DFT results

Compound & Symmetry & System & Theory & Result \\
\hline
MgAl2Se4 & I-42m & +3% biaxial strain in the (001) plane, other dimensions held & PBEsol & minimum optical phonon frequency ω$_{min}$ at the Γ point (imaginary modes negative) 88.69 1/cm; orientationally averaged electronic relative permittivity ε$_r$,∞ 5.606; orientationally averaged refractive index in the long-wavelength limit 2.368; optical anisotropy Δn (n$_e$ − n$_o$) -0.097 \\
trigonal BeMgO$_4$Zn$_2$ & P3m1, no. 156 & - & r2SCAN & ρ 4.458 g/cm³; average nearest-neighbour interatomic distance 1.839 Å; a-axis length 3.111 Å; unit-cell edge length c 10.13 Å; O-site bond length averaged over the 4 nearest neighbours 1.905 Å \\
trigonal Ag$_2$AuSn$_2$ & P3m1, no. 156 & - & PBEsol & direction-averaged Drude plasma frequency 6.287 eV; in-plane Drude plasma frequency 6.833 eV; Drude plasma energy ħω_p along the c axis 5.021 eV; orientation-averaged ρλ product 12.78 10⁻¹⁶ Ω m²; ρλ figure of merit for basal-plane transport 11.11 10⁻¹⁶ Ω m²; ρλ along the c-axis 18.25 10⁻¹⁶ Ω m² \\
rutile O$_2$V & P4$_2$/mnm, no. 136 & under an applied pressure of 5 GPa & HSE12s & minimum optical phonon frequency ω$_{min}$ at the Γ point (imaginary modes negative) -90.66 1/cm \\